Calculated properties

With GGA-PBE, we obtain for orthorhombic lead fluoride (001) (film thickness 7.8 Å) an average nearest-neighbour interatomic distance of 2.378 angstrom, a separation of the film's two opposite outermost atomic planes of 6.006 angstrom and a smallest interatomic separation of 2.273 angstrom. With r²SCAN, we obtain for rhombohedral C5NbTa2Ti2 (R3m, rhombohedral) a cell parameter a of 3.128 angstrom and a c-axis length of 38.26 angstrom. With GGA-PBEsol, we obtain for the (111) surface of AuCu3-type YIn3 (Pm-3m) (5.3 Å film) a workfunction of 3.6 eV. Calculations on a sheet of 3R-TaS2 (R3m) (1 layer) with r²SCAN yield a D(E) averaged from about 0.2 eV below to about 0.2 eV above EF of 0.725 states/eV per atom. With optB88-vdW, we obtain for a B-on-Si substitution (site 4 of 10) in rhombohedral Ge2Si5 (R3m, rhombohedral) (1 in every 30 substituted) a theoretical width of the largest electronic gap close to EF of 0.452 eV and a theoretical energy gap between occupied and unoccupied states of 0.000 eV. Calculations on a (111) slab of Cu (copper) (film thickness 10.3 Å) with GGA-PBE yield a D(E) averaged from about 0.2 eV below to about 0.2 eV above EF of 0.283 states/eV per atom. With PET-MAD-S 1.6 (machine-learned potential), we obtain for rhombohedral CdPbSeTe (R3m, rhombohedral) a formation energy of -0.6 eV/atom. With GGA-PBEsol, we obtain for a neutral P vacancy (next to 1 Al and 3 In) in InAl2P3 (P3m1) (under -2.4% of biaxial strain in the (0001) plane ({111} on the underlying cubic axes), 24-atom cell) a theoretical width of the largest electronic gap close to EF of 0.427 eV and a theoretical energy gap between occupied and unoccupied states of 0.000 eV.